Al5TaTi4 (P2/m), (110) surface plane, 10.3 Å film by r²SCAN+SOC → surface energy σ 2.22 J m-2
GeIn2 (Fm-3m), (110) surface plane, 9.5 Å film by r2SCAN meta-GGA → surface energy σ 0.40 J m-2
I3K2Rb (P-3m1), (10-10) surface plane, 13.1 Å film by HSE06 hybrid DFT → surface energy σ 0.26 J m-2
CoSe2Ti6 (P-62m), (10-10) surface plane, 5.9 Å film by r2SCAN meta-GGA → surface energy σ 1.45 J m-2